Simulation summary

With r2SCAN, we obtain for a substitutional N impurity at the O site in hexagonal lanthanum sesquioxide (charge +4, at a 4-fold site of O, C1 but nearly Cs symmetry) an interatomic distance d_N–O from the defect N, averaged over 2 adjacent O atoms of 1.367 Å and a total magnetic moment (spin contribution) of 1 μB. Calculations on the complex formed by a substitutional N impurity at the O site and a substitutional Sr impurity at the La site in rhombohedral perovskite lanthanum aluminium oxide (charge +2, C1 symmetry) with r2SCAN yield an interatomic distance d_N–O from the defect N, averaged over 2 adjacent O atoms of 1.485 Å and a total magnetic moment (spin contribution) of 0 μB. With HSE06 at r2SCAN's lattice, we obtain for the complex formed by a substitutional N impurity at the O site and a missing In atom in indium gallium zinc oxide (space group P2/m) (Ga and Zn ordered in rows, charge +1, C1 symmetry) (remark: the defect has a further local mode, which wasn't calculated) an interatomic distance d_N–O from the defect N, averaged over 2 adjacent O atoms of 1.365 Å. With HSE06 at r2SCAN's lattice, we obtain for N on O's site next to a vacancy of Y in cubic Y2O3 (space group Ia-3) (charge +1, C1 symmetry) (remark: the defect has a further local mode, which wasn't calculated) an interatomic distance d_N–O from the defect N, averaged over 2 adjacent O atoms of 1.353 Å.